Simulation summary

Si occupying one C site near the interface between (11̄00)-oriented 4H-SiC and its SiO₂ overlayer, 0.2 Å into the amorphous SiO2 from interface 2, at a site bonded to 1 O + 3 Si; DFT (r2SCAN) (remark: one site in one model; the same calculation in HSE06 missed its lab check); defect effective U parameter centered on charge state -1: 0.42 eV
Ga vacancy in the interface region of an Al₂O₃ overlayer on Ga-terminated GaAs(001), 9.0 Å into the GaAs from interface 2, the lower cation-terminated (001) face of GaAs against Al2O3, at a site bonded to 4 As; hybrid DFT (HSE06) (remark: one site in one model; this method missed its lab check); defect effective U parameter centered on charge state -2: 0.35 eV